{"formula": "rhombohedral Bi₂Se₃", "sg": "R3̄m, #166", "case": "Ti interstitial", "xc": "DD-RSH-CAM", "remark": "this charge state isn't settled", "minimum Ti–Se interatomic distance in charge state +3 [Å]": 2.63, "minimum Ti–Se interatomic distance in charge state +2 [Å]": 2.73}
{"formula": "amorphous In-Zn oxide (In:Zn = 1:2)", "case": "O atom (bonded to 1 In and 3 Zn; 2.88 Å from the defect) at interstitial H (charge +1; as a hydroxyl; nearest metals Zn at 2.3 Å, Zn at 2.5 Å, In at 2.7 Å, In at 2.7 Å and In at 2.7 Å)", "xc": "LAK on r2SCAN geometries", "remark": "such values missed their lab check; a learned potential made the glass", "oxygen-17 quadrupolar coupling C_Q [MHz]": 2.30}
{"formula": "amorphous gallium zinc oxide with an atomic Ga:Zn ratio of 1:2", "case": "Zn atom (bonded to 4 O; 2.99 Å from the defect) at an O vacancy holding two H (charge 0; as two H on metals; the missing O was bonded to 1 Ga and 3 Zn; nearest metals Ga at 1.8 Å, Zn at 2.1 Å, Zn at 2.2 Å, Zn at 3.1 Å and Zn at 3.2 Å)", "xc": "HSE06 on r2SCAN geometries", "remark": "such values missed their lab check; a learned potential made the glass; includes a lasting rearrangement of the glass", "⁶⁷Zn quadrupolar coupling constant C_Q [MHz]": 28.4}
{"formula": "single Nb adatom on Ru(0001), with a quarter layer of O in hcp hollows (2×2)", "case": "including reactive configurations with the surface", "xc": "RPBE", "remark": "the same calculation in r2SCAN+rVV10 missed its lab check; it reacts with the surface, and a lower structure may well be missing", "atomic binding energy to the surface, referenced to the atom in vacuum (positive if bound) [eV]": 7.27}
{"formula": "Co_3 on hydroxylated monoclinic HfO₂(1̄11) (2.3 terminal, 2.3 bridging OH per nm²)", "case": "no reaction with the surface", "xc": "rev-vdW-DF2", "remark": "the same calculation in r2SCAN+rVV10 missed its lab check; rests on an intact structure that is metastable against reacting with the surface", "energy of the heaped or upright form relative to the flat-lying form [eV]": 0.47}
{"formula": "clean (101̄0) surface of AlN", "case": "C atom (in C6H14N; bonded to 3 H and C; C-C 1.54 Å; one of 2 alike) of the adsorbed product of the step SiH3(NiPr2) → SiH3* + NiPr2*, adsorbed at a surface density of 1.08 × 10¹⁴ per cm²", "xc": "HSE06 ΔSCF on r2SCAN+rVV10 geometries", "remark": "not checked against measurements; the product may have lower forms", "C 1s core-level shift (CLS) from the line of C with bonds to 3 H and to C in gas-phase SiH₃(NiPr₂) [eV]": -0.51}
{"formula": "Ga at the Mo Σ3 (111) symmetric tilt GB with [11̄0] tilt axis (bcc)", "case": "areal solute density 1/0.69 nm⁻²", "xc": "r2SCAN", "remark": "only its sign was checked against measurements", "effect of solute on work of separation, per solute atom, Rice-Wang (positive = cohesion-enhancing, negative = embrittling), ground-state solute site on either fracture surface [eV]": -0.78, "ΔW_sep (solute at its lowest-energy fracture-surface site) [J/m2]": -0.18}
{"formula": "α-cristobalite SiO₂(101) surface with 2.4 OSi(CH3)3 and 2.4 OH groups per nm²", "case": "C atom (in a molecule with no bond to the surface; bonded to H, O and C) of intact adsorbed benzaldehyde, adsorbed at a surface density of 0.61 × 10¹⁴ per cm²", "xc": "r2SCAN ΔSCF on r2SCAN+rVV10 geometries", "remark": "its lab check passed, but had no case like this; one of several forms of this termination; at best metastable, as a reacted form is lower; less sure, as electrons probably drifted into a level that the hole pulls down", "BE(C 1s) relative to E_vac of the surface prior to adsorption (single-line experimental calibration) [eV]": 292.39}